First-principles data

| compound | case | method | remark | substitution energy [eV] |
|---|---|---|---|---|
| wurtz-stannite Ag2CdSiS4 | Nb_Cd, substituted fraction x = 1/4 | BEEF-vdW | doubtful: it includes the strain energy of another functional's geometry | 1.83 |